The band of the Si-O stretch of OH bonded to Hf and Si (one mode per cell) at the reacting site after the step O-HfCl3* + H → O-HfCl2* + HCl (earlier: HfCl4 binds at O-H and loses Cl as HCl) on α-cristobalite SiO2(101) with 4.9 single silanols per nm² (1.6 nm² cell) was studied in rev-vdW-DF2 (remark: not checked against measurements; the product may have lower forms; less sure, as it couples to atoms that were held), where its infrared intensity (per cell, field normal to the surface) equals 40 km/mol.